DFT results

| Formula | Case | Functional | Remark | σ_ion (total, electron impact, 8 eV) [Å²] | σ_ion (total, electron impact, 10 eV) [Å²] | σ_ion (total, electron impact, 12 eV) [Å²] | σ_ion (total, electron impact, 15 eV) [Å²] | σ_ion (total, electron impact, 20 eV) [Å²] | σ_ion (total, electron impact, 30 eV) [Å²] |
|---|---|---|---|---|---|---|---|---|---|
| gaseous Cu(NH3) | name: amminecopper | binary-encounter-Bethe (BEB) theory on Hartree-Fock orbitals with an ωB97M-V threshold | not checked against measurements; Hartree-Fock's electronic state may differ from DFT's | 1.01 | 1.72 | 2.23 | 2.99 | 4.04 | 5.53 |